First-principles data

LaLuCu2O2Se2 (space group No. 99), biaxially strained by +1% in the (100) plane / r²SCAN+D4 / total (electronic + ionic) dielectric constant 21.2
2H delafossite copper(I) gallium oxide / B1WC / calculated Eg 2.32 eV [experimental value: CuGaO2 (delafossite): optical gap = 3.6 eV (direct absorption edge)]
SrAlAgSn2 (space group No. 119) / DFT (r2SCAN) / E_form -0.31 eV per atom
Li5In4 (space group No. 164) / DFT (PBEsol) / calculated Eg 0.00 eV